Computed values

The reaction Ge-H* + AsH3 → Ge-AsH2* + H2 on Si₀.₅Ge₀.₅(100)(2×1) at 1 ML H coverage (one H on each dimer atom) (1.22 nm² surface unit cell) was studied in rev-vdW-DF2//r²SCAN+rVV10 (remark: not checked against measurements; one random arrangement of the alloy), where its reaction energy before product desorption, relative to the separated reactants equals -0.59 eV, its reaction energy from the separated reactants to the separated products equals -0.55 eV and its reaction energy for desorption of the gaseous product equals 0.04 eV. Within HSE06-D3(BJ)//r²SCAN+rVV10, the reaction O-SiH3* + H → O-SiH2* + H2 (hydrogen abstraction by a radical; following O-H* + SiH3(NiPr2) → O-SiH3* + HNiPr2; the grafted Si is bonded to one O of the surface) on α-cristobalite SiO₂(101) surface with 4.9 single silanol groups/nm² (1.63 nm² surface cell) (remark: not checked against measurements) is found to have a reaction energy from separated reactants to separated products of -0.51 eV, an energy of the adsorbed products relative to the separated reactants, prior to desorption of -0.60 eV and a ΔE for desorption of the volatile product of 0.09 eV. Within r²SCAN+rVV10//rev-vdW-DF2, the elementary step CH₃NC(CH₃)O* + O* → CH₃C(O)NCH₂* + OH* on Ru(0001) (remark: not checked against measurements) is found to have a reaction energy E_rxn, non-interacting separate adsorbates of 0.47 eV. The reaction Si-F + HCl → Si-Cl + HF of one molecule with one Si-F bond in fluorosilicate glass (SiOF) with 7% F (modelled as Si36F8O68) (lowest found in a search over such bonds) was studied in rev-vdW-DF2 on r²SCAN+rVV10 geometries (remark: the same calculation in r2SCAN+rVV10 missed its lab check on reaction energies; the glass is a bond-switching model), where its ΔE_rxn (vs. free molecule + empty glass, by-product removed to the gas phase, negative = favourable) equals 0.37 eV. bond cleavage in CH₂OH* yielding HCHO* and H* on the Mo/N-terminated (001) facet of β-phase Mo₂N was studied in rev-vdW-DF2 (remark: not checked against measurements; the program warned about an electronic state), where its reaction energy E_rxn, non-interacting separate adsorbates equals -0.94 eV. Within r²SCAN+rVV10, the reaction N-H* + MoCl5 → N-MoCl4* + HCl (first ligand exchange) on β-Si₃N₄(0001) bearing 6.0 NH₂ groups and 6.0 NH groups per nm² (surface cell area 1.50 nm²) (remark: not checked against measurements; other bonds change too) is found to have a reaction energy from separated reactants to separated products of -1.80 eV. splitting of MoO₂(CH₃)I* into co-products MoO₂I* and CH₃* on the (110) face of molybdenum was studied in optB88-vdW//rev-vdW-DF2 (remark: this method puts whole depositions too far uphill; a bond is so stretched that an adsorbate may be little more than its pieces), where its reaction energy E_rxn, non-interacting separate adsorbates equals -0.58 eV. the reaction TiCpCl* → Ti(Cp)* + Cl* on Si-terminated C54-TiSi2(111) was studied in r²SCAN+rVV10//rev-vdW-DF2 (remark: this method puts whole depositions too far uphill), where its reaction energy E_rxn, non-interacting separate adsorbates equals -0.14 eV. The etch step *AlF + *F → AlF2(g) (the Al is an adatom, and takes F from the terrace) on RuAl(110) with 4.0 F per nm² on its terrace (1.00 nm² cell) was studied in RPBE//r²SCAN+rVV10 (remark: not checked against measurements; its electronic state is in doubt; r2SCAN+rVV10's magnetism here may be an artefact), where its energy change of the surface reaction up to the adsorbed products, without desorption equals -0.46 eV. Within HSE06-D3(BJ)//r²SCAN+rVV10, the reaction O-H* + InMe3 → O-InMe2* + CH4 (InMe3 = trimethylindium) on a-Al₂O₃ (7.2 OH/nm²) (1.11 nm² surface unit cell) (remark: not checked against measurements; one patch of a glass that a learned potential made; the slab has a lower form) is found to have a reaction energy before product desorption, relative to the separated reactants of -2.56 eV, a reaction energy from the separated reactants to the separated products of -2.30 eV and a reaction energy for desorption of the gaseous product of 0.26 eV. the reaction Ir(hfac)(CO)2* + O* → Ir(hfac)(CO)* + CO2* on Ir(111) (hfac: hexafluoroacetylacetonate) was studied in rev-vdW-DF2 (remark: this method puts whole depositions too far uphill), where its reaction energy E_rxn, non-interacting separate adsorbates equals 0.63 eV. The reaction O-H* + HfI4 → O-HfI3* + HI on a-HfO₂ (6.7 OH/nm²) (1.19 nm² surface unit cell) was studied in ωB97M-V//r²SCAN+rVV10 (remark: not checked against measurements; one patch of a glass that a learned potential made), where its reaction energy before product desorption, relative to the separated reactants equals -2.70 eV, its reaction energy from the separated reactants to the separated products equals -2.11 eV and its reaction energy for desorption of the gaseous product equals 0.59 eV. the reaction Ta(N(CH3)2)4(NH2)* + H* → Ta(N(CH3)2)3(NH2)* + HN(CH3)2* on N-terminated ε-TaN(10-11) was studied in RPBE//rev-vdW-DF2 (remark: this method puts whole depositions too far uphill), where its reaction energy E_rxn, non-interacting separate adsorbates equals -1.82 eV. the reaction C2H2* → CHC* + H* on Al-terminated γ-TiAl(110) was studied in rev-vdW-DF2 (remark: not checked against measurements), where its reaction energy E_rxn, non-interacting separate adsorbates equals -0.34 eV. Within optB88-vdW//rev-vdW-DF2, the surface dissociation step AlClF₂* + * → AlF₂* + Cl* on Al/Co-terminated CoAl(110) (remark: this method puts whole depositions too far uphill) is found to have a reaction energy E_rxn, non-interacting separate adsorbates of -0.16 eV. CH₃CH₂CH₂CH₃_ads → CH₃CH₂CH₂CH₂_ads + H_ads on silicon-terminated Mo₃Si(110) was studied in r²SCAN+rVV10//rev-vdW-DF2 (remark: not checked against measurements), where its reaction energy E_rxn, non-interacting separate adsorbates equals 0.09 eV. the reaction Rh(Cp)* + H* → Rh* + CpH* on Si-terminated MnP-type RhSi(011) (axes b < a < c) was studied in optB88-vdW//rev-vdW-DF2 (remark: this method puts whole depositions too far uphill), where its reaction energy E_rxn, non-interacting separate adsorbates equals 0.74 eV. Within rev-vdW-DF2//r²SCAN+rVV10, the reaction HfCl4 → HfCl4 (which only trades Cl with the surface, and is left with no bond to it) on Cl/Si(100)-(2×1) at one Cl per dimer atom (1.18 nm² surface unit cell) (remark: not checked against measurements; a product has no bond to the surface, and might desorb) is found to have a reaction energy before product desorption, relative to the separated reactants of -0.28 eV. dissociation of adsorbed CCCC into 2 adsorbed C2 on the Al-terminated Al₃Ta(110) surface was studied in RPBE//rev-vdW-DF2 (remark: not checked against measurements), where its reaction energy E_rxn, non-interacting separate adsorbates equals 0.09 eV. The reaction Si-C + NH3 → Si-NH2 + H-C of one molecule with one Si-C bond in a-SiCN:H (21 at.% H, Si₄₆N₃₂C₂₆H₂₈) (at a representative 1.91 Å Si–C bond, with the attacked Si coordinated by 2 N and 2 C, and the leaving C by 4 Si at 98°, 118° and 137° to that bond) was studied in PBE0-D3(BJ) on r²SCAN+rVV10 geometries (remark: the same calculation in r2SCAN+rVV10 missed its lab check on reaction energies; the glass is a bond-switching model; other bonds change too; this glass's gap and easiest reactions may be those of defects), where its ΔE_rxn (vs. free molecule + empty glass, negative = favourable) equals 0.72 eV. Within r²SCAN+rVV10//rev-vdW-DF2, splitting of CCHCCHC* into co-products CCHC* and CHC* on the (111) face of nickel (remark: not checked against measurements) is found to have a reaction energy E_rxn, non-interacting separate adsorbates of 0.52 eV. the reaction AlH2Cl* → AlHCl* + H* on Al/Ni-terminated NiAl(110) was studied in optB88-vdW//rev-vdW-DF2 (remark: this method puts whole depositions too far uphill), where its reaction energy E_rxn, non-interacting separate adsorbates equals -0.15 eV. Within RPBE//rev-vdW-DF2, the reaction (MeCp)* → cyclo[C(CH2)CHCHCHCH]* + H* on Si-terminated PtSi(011) (axes b < a < c) (remark: not checked against measurements) is found to have a reaction energy E_rxn, non-interacting separate adsorbates of -0.60 eV. the reaction CH2CHCH* + O* → CH2CCH* + OH* on Cu(111) was studied in r²SCAN+rVV10//rev-vdW-DF2 (remark: not checked against measurements), where its reaction energy E_rxn, non-interacting separate adsorbates equals -0.18 eV. the reaction TiCpCl* → TiCl* + (Cp)* on Si-terminated TiSi(210) (axes b < c < a) was studied in RPBE//rev-vdW-DF2 (remark: this method puts whole depositions too far uphill), where its reaction energy E_rxn, non-interacting separate adsorbates equals 1.41 eV. Within rev-vdW-DF2, the dissociation of adsorbed CH₂CNHC into adsorbed CH₂CNC and H on Rh(111) (remark: not checked against measurements) is found to have a reaction energy E_rxn, non-interacting separate adsorbates of -0.02 eV. Within RPBE//rev-vdW-DF2, the reaction Ti(N(CH3)2)2(NH2)Cl* → Ti(N(CH3)2)2(NH2)* + Cl* on N/Ti-terminated TiN(100) (remark: this method puts whole depositions too far uphill) is found to have a reaction energy E_rxn, non-interacting separate adsorbates of 0.68 eV. The reaction O-H* + HfCp(NMe2)3 → O-Hf(NMe2)3* + CpH (HfCp(NMe2)3 = (cyclopentadienyl)tris(dimethylamido)hafnium) on hydroxylated monoclinic ZrO2(-111), with 4.5 bridging OH per nm² (1.33 nm² cell) was studied in HSE06-D3(BJ)//r²SCAN+rVV10 (remark: not checked against measurements; other bonds change too), where its reaction energy before product desorption, relative to the separated reactants equals -3.38 eV, its reaction energy from the separated reactants to the separated products equals -2.70 eV and its reaction energy for desorption of the gaseous product equals 0.69 eV. Within rev-vdW-DF2, the reaction CHCHCHCHC* → CHCCHCHC* + H* on Al-terminated θ-CuAl2(001) (remark: not checked against measurements) is found to have a reaction energy E_rxn, non-interacting separate adsorbates of -0.10 eV. the reaction SiBr3I* → SiBr2I* + Br* on Si-terminated ZrSi2(021) (axes c < a < b) was studied in r²SCAN+rVV10//rev-vdW-DF2 (remark: not checked against measurements), where its reaction energy E_rxn, non-interacting separate adsorbates equals -1.89 eV. Within PBE0-D3(BJ) on r²SCAN+rVV10 geometries, the reaction P=O + HF → P(F)-OH of one molecule with one P=O bond in Si₂₈B₆P₄O₇₅ glass (a borophosphosilicate with Si, B and P in the atomic proportions 14:3:2) (at one 1.45 Å bond picked as typical, with the attacked P bonded to O at 1.45, O at 1.57, O at 1.57 and O at 1.58 Å, and the double bond's O to P at 1.45 Å, the 1st of 2 such) (remark: the same calculation in r2SCAN+rVV10 missed its lab check on reaction energies; the glass is a bond-switching model) is found to have a ΔE_rxn (vs. free molecule + empty glass, negative = favourable) of -0.08 eV. Within rev-vdW-DF2, the reaction SiCl2I2* → SiClI2* + Cl* on Ru/Si-terminated CsCl-type RuSi(110) (remark: not checked against measurements) is found to have a reaction energy E_rxn, non-interacting separate adsorbates of -1.24 eV.